Simulation summary

- Nb2CN (space group I41/amd): HSE06 hybrid DFT density of states N(E) averaged over approximately E<sub>F</sub> ± 0.2 eV 0.366 states/eV per atom